DFT results

## MgAg2Al [No. 123]
r²SCAN results
electric field gradient (EFG) Vzz at magnesium nuclei: -0.50 ×10²¹ V/m²
Mg-site field-gradient asymmetry parameter: 0.00
Mg quadrupolar coupling constant CQ (absolute value): 2.41 MHz
highest zero-field quadrupole resonance frequency of the Mg nuclei: 0.723 MHz
electric field gradient (EFG) Vzz at silver nuclei: -2.04 ×10²¹ V/m²
Ag-site field-gradient asymmetry parameter: 0.44

## LaPd4Au2 [No. 139]
r²SCAN results
bare Drude plasma energy: 3.98 eV
minimum Drude plasma frequency over polarization directions: 3.76 eV
first (lowest) plasmon energy: 23.11 eV
−ε1/ε2 at 633 nm: 0.10
solar absorptance αs (opaque): 42 %
visible light transmission (VLT) through a 10 nm film: 27 %

## MnRuIr3 [No. 12]
r²SCAN results
electric field gradient (EFG) Vzz at manganese nuclei: -1.22 ×10²¹ V/m²
Mn-site field-gradient asymmetry parameter: 0.97
Mn quadrupolar coupling constant CQ (absolute value): 9.75 MHz
highest zero-field quadrupole resonance frequency of the Mn nuclei: 2.59 MHz
electric field gradient (EFG) Vzz at ruthenium nuclei: -1.50 ×10²¹ V/m²
Ru-site field-gradient asymmetry parameter: 0.36

## NiCu3Ga2 [C2/m]
r²SCAN results
ratio of absorption cross-section to particle volume for a small sphere suspended in water at wavelengths of 400 to 700 nm: 18 μm²/μm³
ratio of absorption cross-section to particle volume for a small sphere suspended in water at wavelengths of 700 to 1350 nm: 4.5 μm²/μm³

## BaCo(AsO4)2 [R-3]
r²SCAN+U shifted to the HSE06 gap results
direct absorption onset at α = 1 μm⁻¹: 2.87 eV
calculated absorption onset energy minus bandgap: 0.09 eV
direct absorption onset at α = 10 μm⁻¹: 3.06 eV
direct-transition absorption coefficient α(589 nm): 0.00 per μm
ideal solar cell efficiency for a 0.5 μm thick absorber with direct absorption only: 6.2 %

## CoNi7Cu4 [No. 164]
r²SCAN results
net spin moment: 0.51 Bohr magnetons per atom

## Sr3In9Ga2 [No. 71]
r²SCAN results
ratio of absorption cross-section to particle volume for a small sphere suspended in water at wavelengths of 400 to 700 nm: 12 μm²/μm³
ratio of absorption cross-section to particle volume for a small sphere suspended in water at wavelengths of 700 to 1350 nm: 3.7 μm²/μm³

## Y6AgS4 [Cmcm]
r²SCAN results
bare Drude plasma energy: 2.61 eV
minimum Drude plasma frequency over polarization directions: 1.86 eV
first (lowest) plasmon energy: 12.81 eV
−ε1/ε2 at 633 nm: 0.70
solar absorptance αs (opaque): 45 %
visible light transmission (VLT) through a 10 nm film: 53 %

## Rh6In5Ga [Cmmm]
r²SCAN results
Rh 4d PDOS at EF (states/eV/Rh atom): 0.79
In 5s PDOS at EF (states/eV/In atom): 0.019
In 5p PDOS at EF (states/eV/In atom): 0.25
Ga 4s PDOS at EF (states/eV/Ga atom): 0.017
Ga 4p PDOS at EF (states/eV/Ga atom): 0.24

## KYMo2O8 [No. 60]
r²SCAN results
elastic constant C44: 17.4 GPa
elastic constant C55: 26.1 GPa
elastic constant C66: 12.0 GPa

## Ba4InSn3 [No. 25]
r²SCAN results
elastic constant C11: 57.3 GPa
elastic constant C12: 18.5 GPa
elastic constant C13: 13.4 GPa
elastic constant C22: 53.3 GPa
elastic constant C23: 17.2 GPa
elastic constant C33: 51.1 GPa

## NaLi2HgF8 [No. 10]
r²SCAN results
mercury 5d occupation number per atom: 9.2
barycentre of the filled part of the Hg 5d band referenced to the valence band edge Ev: -5.48 eV
fluorine 2p occupation number per atom: 5.6
barycentre of the filled part of the F 2p band referenced to the valence band edge Ev: -1.80 eV

## Mn2NiN [No. 194]
r²SCAN results
plasma frequency ωp: 3.18 eV
√⟨v_F²⟩: 2.91 ×10⁵ m/s
product of resistivity and mean free path: 15.2 ×10⁻¹⁶ Ω m²
minimum plasma frequency: 2.59 eV
plasma frequency along the direction where it is highest: 3.43 eV
ρ × λ (best axis): 13.2 ×10⁻¹⁶ Ω m²

## BaCuScSe3 [No. 63]
r²SCAN results
G-modulus: 32.0 GPa
E-modulus: 80.5 GPa
Poisson's ratio (μ): 0.26
density: 5.53 g/cc
B: 54.7 GPa
universal anisotropy index A^U: 0.48

## NaPaS3 [No. 148]
r²SCAN+rVV10 results
electric field gradient (EFG) Vzz at sulfur nuclei: 0.72 ×10²¹ V/m²
S-site field-gradient asymmetry parameter: 0.48
S quadrupolar coupling constant CQ (absolute value): 1.21 MHz
highest zero-field quadrupole resonance frequency of the S nuclei: 0.631 MHz

## K4Ce3InSe8 [No. 166]
r²SCAN+rVV10 results
volume magnetization μ0M: 0.069 T
spin polarisation at the Fermi level: 85 %